First-principles data

hcp copper [P6$_3$/mmc, no. 194], +4.5% biaxial strain in the (0001) plane by MACE-MPA-0 (machine-learned potential) => strain energy 33.44 meV per atom, mean biaxial stress (tension positive) 8.791 GPa
trifluoroiodomethane [Cmc2$_1$, no. 36], +0.75% biaxial strain in the (010) plane by r²SCAN+D3(BJ) => strain energy -0.332 meV per atom, mean biaxial stress (tension positive) 0.109 GPa
TaAgCu [P4/nmm, no. 129], -0.5% uniaxial strain along [100] by PET-OMat-S (machine-learned potential) => strain energy 0.167 meV per atom, uniaxial stress (+ tensile, − compressive) -0.669 GPa
Cu$_3$AgIn$_5$ [I$\bar{4}$m2, no. 119], +4.5% shear strain between [001] and [100] by PET-OMat-S (machine-learned potential) => strain energy 2.262 meV per atom, shearing stress (τ) 0.802 GPa
A15 Ti$_3$Ir, +2.25% uniaxial strain along [110] by r²SCAN-L => strain energy -1.484 meV per atom, uniaxial stress (+ tensile, − compressive) 1.233 GPa
Mn2CoSi3 [Cmmm], +3% uniaxial strain along [100] by DFT (PBEsol) (remark: doubtful) => strain energy 9.035 meV per atom
A15 V3Pd [Pm-3n], +2.4% shear strain between [110] and [001] by MACE-MPA-0 (machine-learned potential) => strain energy 1.427 meV per atom, shearing stress (τ) 1.382 GPa
Sc$_2$Cr$_2$CSi$_2$ [C2/m, no. 12], +3% uniaxial strain along [001] by SevenNet-l3i5 (machine-learned potential) (remark: doubtful: it relaxed to a cell whose proportions differ from the given one's by over 8%) => strain energy 4.241 meV per atom, uniaxial stress (+ tensile, − compressive) 3.271 GPa